When a surface Zr atom (bonded to 6 O, and to N of the adsorbate; 1.0 Å below the adsorbate-free surface's top heavy atom) beside the adsorbed product of the step O-H* + ZrCp(NMe2)3 → O-Zr(C5H5)(NMe2)2* + HNMe2 on hydroxylated monoclinic ZrO2(001) surface (7.5 bridging OH/nm²) (adsorbate coverage of 0.93 per nm²) is calculated with r2SCAN+rVV10 (remark: the product may have lower forms), the shortest bond length Zr-O is 2.03 Å, the longest bond length Zr-O is 2.46 Å and the bond length Zr-N (to the adsorbate) is 2.49 Å.